Task: estimate the HISS result for a Ti interstitial in monoclinic HfO2 (No. 14) (net spin 0 μB at charge 0 and 1 μB at charge -1) (remark: the spin is unsure; a lower electronic state was found; the host also self-traps holes; such values missed their lab check).
Answer: vertical emission energy if radiative (hole capture at charge -1) 4.99 eV

Q: What does DD-r²SCAN give for interstitial Ir in wurtzite GaN (P63mc) (net spin 1 μB at charge +2 and 0 μB at charge +1) (remark: one charge is never the lowest (negative U); such values missed their lab check)?
A: The vertical emission energy if radiative (electron capture at charge +2) is 1.86 eV, the vertical photoionization energy (electron release from charge +1) is 3.09 eV, the vertical emission energy if radiative (hole capture at charge +1) is 0.60 eV and the vertical photoionization energy (hole release from charge +2) is 1.83 eV.

Task: estimate the DD-r²SCAN result for a substitutional Ir impurity at the Si site in beta-Si3N4 (net spin 2 μB at charge -1 and 1 μB at charge -2) (remark: the spin is unsure; such values missed their lab check).
Answer: vertical emission energy if radiative (electron capture at charge -1) 1.59 eV, vertical photoionization energy (electron release from charge -2) 3.23 eV, vertical emission energy if radiative (hole capture at charge -2) 3.72 eV and vertical photoionization energy (hole release from charge -1) 5.36 eV

Q: What does DFT (r2SCAN) give for a substitutional Rh impurity at the Si site in 4H-SiC (on the hexagonal site of Si, net spin 0 μB at charge +1 and 1 μB at charge 0) (remark: such energies were too low in their lab check)?
A: The vertical emission energy if radiative (electron capture at charge +1) is 1.04 eV, the vertical photoionization energy (electron release from charge 0) is 1.62 eV, the vertical emission energy if radiative (hole capture at charge 0) is 0.99 eV and the vertical photoionization energy (hole release from charge +1) is 1.57 eV.

Q: What does DFT (r2SCAN) give for the Pt–Na complex (Pt_Si–Na_i) in Si (net spin 0 μB at charge +1 and 1 μB at charge 0) (remark: the spin is unsure; such energies were too low in their lab check)?
A: The vertical emission energy if radiative (electron capture at charge +1) is 0.31 eV, the vertical photoionization energy (electron release from charge 0) is 0.55 eV, the vertical emission energy if radiative (hole capture at charge 0) is 0.22 eV and the vertical photoionization energy (hole release from charge +1) is 0.46 eV.

Q: What does hybrid DFT (HSE06) give for interstitial H in HfZrO4 (Pc) (net spin 0 μB at charge +1 and 1 μB at charge 0) (remark: one charge is never the lowest (negative U); the host also self-traps holes; such energies were too low in their lab check)?
A: The vertical emission energy if radiative (hole capture at charge 0) is 4.06 eV.

Task: estimate the DFT (r2SCAN) result for a substitutional P impurity at the O site in alpha-Al2O3 (net spin 0 μB at charge +7 and 1 μB at charge +6) (remark: it has rearranged away from the named sites; one charge is never the lowest (negative U); the same atoms are lower as another defect; an unsure charge correction; such energies were too low in their lab check).
Answer: vertical emission energy if radiative (electron capture at charge +7) 3.02 eV, vertical photoionization energy (electron release from charge +6) 6.47 eV, vertical emission energy if radiative (hole capture at charge +6) 0.68 eV and vertical photoionization energy (hole release from charge +7) 4.13 eV

Task: estimate the DD-r²SCAN result for Cr on Ge's site in diamond-cubic Ge (Fd-3m) (net spin 3 μB at charge -1 and 4 μB at charge -2) (remark: one charge would lose its carrier to a band; this level is far from its measurements; such values missed their lab check).
Answer: vertical emission energy if radiative (hole capture at charge -2) 0.69 eV

Q: What does DFT (r2SCAN) give for Te on O's site in monoclinic ZrO2 (P21/c) (on the O site with 4 Zr neighbours at a mean 2.21 Å, net spin 1 μB at charge +5 and 0 μB at charge +4, in a metastable form at charge +4) (remark: it has rearranged away from the named sites; one charge is never the lowest (negative U); an unsure charge correction; such energies were too low in their lab check)?
A: The vertical emission energy if radiative (electron capture at charge +5) is 2.63 eV.

Task: estimate the HISS result for a substitutional Ir impurity at the In site in InP (net spin 0 μB at charge +2 and 1 μB at charge +1) (remark: such values missed their lab check).
Answer: vertical emission energy if radiative (electron capture at charge +2) 1.16 eV, vertical photoionization energy (electron release from charge +1) 1.59 eV, vertical emission energy if radiative (hole capture at charge +1) 0.14 eV and vertical photoionization energy (hole release from charge +2) 0.57 eV

Q: What does DFT (r2SCAN) give for Cr on Si's site in alpha-quartz SiO2 (P3221) (net spin 1 μB at charge +1 and 2 μB at charge 0) (remark: such energies were too low in their lab check)?
A: The vertical emission energy if radiative (electron capture at charge +1) is 4.31 eV, the vertical photoionization energy (electron release from charge 0) is 6.34 eV, the vertical emission energy if radiative (hole capture at charge 0) is 0.27 eV and the vertical photoionization energy (hole release from charge +1) is 2.29 eV.

Task: estimate the hybrid DFT (HSE06) result for a substitutional Sn impurity at the Zn site in zinc-blende ZnS (net spin 0 μB at charge +2 and 1 μB at charge +1) (remark: such energies were too low in their lab check).
Answer: vertical emission energy if radiative (electron capture at charge +2) 1.01 eV, vertical photoionization energy (electron release from charge +1) 2.45 eV, vertical emission energy if radiative (hole capture at charge +1) 0.93 eV and vertical photoionization energy (hole release from charge +2) 2.37 eV

Q: What does DD-r²SCAN give for a substitutional Tc impurity at the Ga site in β-Ga2O3 (No. 12) (on the Ga site with 6 O neighbours at a mean 2.00 Å, net spin 3 μB at charge +1 and 2 μB at charge 0) (remark: such values missed their lab check)?
A: The vertical emission energy if radiative (electron capture at charge +1) is 0.36 eV and the vertical photoionization energy (electron release from charge 0) is 2.17 eV.